DFT results

We ran r²SCAN+U (on a learned potential's structures, which DFT didn't relax again where its forces were small, with any size correction from that potential's own relaxations) on F2 Mn3 O4 Si1 (No. 62) and found that its 3D migration barrier of interstitial H is 1.109 eV.